Calculated properties

Se in C2/m, at 1 gigapascals
functional: HSE06+D3(BJ)
remark: doubtful: it relaxed to a cell whose proportions differ from the given one's by over 8%; without LO-TO splitting
highest phonon wavenumber at q = 0 (without LO–TO splitting): 206 cm^-1
experiment: Se (trigonal selenium, P3121) at ambient pressure: highest zone-centre phonon 237 cm⁻¹ (single crystal, A1, Raman)

BeLiVO4 in I-4
functional: DFT (PBEsol)
remark: without LO-TO splitting
highest phonon wavenumber at q = 0 (without LO–TO splitting): 876 cm^-1

HfZrRu2Sb2 in P-4m2, ε_[110] = +1.2%, uniaxial
functional: MACE-MPA-0 (machine-learned potential)
remark: without LO-TO splitting
highest phonon wavenumber at q = 0 (without LO–TO splitting): 214 cm^-1

Hg5S2Se2Te in I-4m2
functional: r2SCAN meta-GGA
remark: without LO-TO splitting
highest phonon wavenumber at q = 0 (without LO–TO splitting): 242 cm^-1

TiNi2Al in Fm-3m
functional: EAM (force field)
remark: without LO-TO splitting
highest phonon wavenumber at q = 0 (without LO–TO splitting): 261 cm^-1

CsAlSi in P63/mmc
functional: PET-OMAD-S (machine-learned potential)
remark: without LO-TO splitting
highest phonon wavenumber at q = 0 (without LO–TO splitting): 417 cm^-1

SrGeF6 in Fm-3m
functional: SevenNet-0 (machine-learned potential)
remark: without LO-TO splitting
highest phonon wavenumber at q = 0 (without LO–TO splitting): 623 cm^-1

LaCu2Ga2 in I4/mmm
functional: PET-OMat-S (machine-learned potential)
remark: without LO-TO splitting
highest phonon wavenumber at q = 0 (without LO–TO splitting): 198 cm^-1